Computed values

Task: estimate the r2SCAN result for NiAl (Pm-3m) (in shear on (110) along [001], other stresses relaxed).
Answer: d(Ni–Al) of the most stretched bond at shear strain γ = 0% 2.477 angstrom, d(Ni–Al) of the most stretched bond at shear strain γ = 1.4% 2.494 angstrom, d(Ni–Al) of the most stretched bond at shear strain γ = 3.5% 2.521 angstrom, d(Ni–Al) of the most stretched bond at shear strain γ = 7% 2.571 angstrom, d(Ni–Al) of the most stretched bond at shear strain γ = 10.5% 2.625 angstrom and d(Ni–Al) of the most stretched bond at shear strain γ = 14% 2.682 angstrom